Compound & Symmetry & Theory & Result \\
\hline
KNbTeO6 & Ima2 & r²SCAN & hole mass (along c) 1.5 m_e; hole mass (along b) 4.2 m_e; hole mass (along a) 6.0 m_e \\
K2RuBr6 & C2/m, No. 12 & r²SCAN+rVV10 & hole mass (along b) 1.8 m_e \\
Ba2NiTe3O12 & R-3m, No. 166 & r²SCAN+U & hole mass (in the ab plane) 3.9 m_e; hole mass (along c) 2.7 m_e \\
K4O(NO2)2 & Ccce, No. 68 & r²SCAN & hole mass (along c) 1.3 m_e; hole mass (along a) 1.3 m_e \\
K2CaMgBr6 & P2_1/c, No. 14 & r²SCAN+rVV10 & hole mass (at 27° from the normal to the bc plane) 6.6 m_e; hole mass (at 8° from [10−1]) 8.5 m_e; hole mass (along b) 11 m_e \\
NiSb(PO4)2 & P2_1/m, No. 11 & r²SCAN+U & hole mass (along b) 1.5 m_e; hole mass (at 2° from the normal to the bc plane) 5.1 m_e \\
KZrSe2F & P2_1/m, No. 11 & r²SCAN+rVV10 & hole mass (along b) 0.17 m_e; hole mass (at 2° from c) 3.4 m_e; hole mass (at 2° from the normal to the bc plane) 39 m_e \\
1212-type TlBa2YCu2O7 & - & r²SCAN & hole mass (in the ab plane) 0.37 m_e \\